At the the study of adsorption in BEEF-vdW (on RPBE's structures) level, a (102)-oriented surface of intermetallic CuAgAu$_{2}$ [P4/mmm, tetragonal] shows a BEEF-vdW ensemble uncertainty in the O adsorption energy of 0.22 eV, a Bayesian error estimate for the OH adsorption energy (BEEF-vdW) of 0.23 eV and a σ$_{BEEF}$-vdW(ΔE$_{ads}$(O) − ΔE$_{ads}$(OH)) of 0.18 eV. According to the study of adsorption in BEEF-vdW (on RPBE's structures), a (100)-oriented surface of Ge$_{2}$Ir$_{3}$O$_{10}$ [Cmmm, orthorhombic] (slab: large) has a BEEF-vdW ensemble uncertainty in the O adsorption energy of 0.27 eV, a Bayesian error estimate for the OOH adsorption energy (BEEF-vdW) of 0.31 eV and a σ$_{BEEF}$-vdW(ΔE$_{ads}$(O) − ΔE$_{ads}$(OOH)) of 0.19 eV. At the the study of adsorption in BEEF-vdW (on RPBE's structures) level, a (10$\bar{2}$)-oriented surface of intermetallic MnFe$_{6}$Al$_{3}$ [P2$_{1}$/m, monoclinic] shows a BEEF-vdW ensemble uncertainty in the O adsorption energy of 0.26 eV. At the the study of adsorption in BEEF-vdW (on RPBE's structures) level, a (11$\bar{2}$1)-oriented surface of yttrium platinum boride (YPt$_{2}$B) [P6$_{2}$22, hexagonal] shows a BEEF-vdW ensemble uncertainty in the O adsorption energy of 0.33 eV. According to the study of adsorption in BEEF-vdW (on RPBE's structures), a (10$\bar{1}$4)-oriented surface of Sc$_{2}$GeS [R$\bar{3}$m, rhombohedral] has a BEEF-vdW ensemble uncertainty in the O adsorption energy of 0.29 eV. At the the study of adsorption in BEEF-vdW (on RPBE's structures) level, a (0001)-oriented surface of hafnium zirconium thallium carbide (Hf$_{2}$Zr$_{2}$Tl$_{2}$C$_{3}$) [P$\bar{3}$m1, trigonal] (slab: large) shows a BEEF-vdW ensemble uncertainty in the O adsorption energy of 0.26 eV. According to the study of adsorption in BEEF-vdW (on RPBE's structures), the (111) surface of CaYPd6B [F-43m] (slab: large) has a BEEF-vdW ensemble uncertainty in the O adsorption energy of 0.21 eV. At the the study of adsorption in BEEF-vdW (on RPBE's structures) level, a (120)-oriented surface of tantalum carbide (Ta$_{19}$C$_{20}$) [I4/m, tetragonal] (slab: large) shows a BEEF-vdW ensemble uncertainty in the O adsorption energy of 0.46 eV.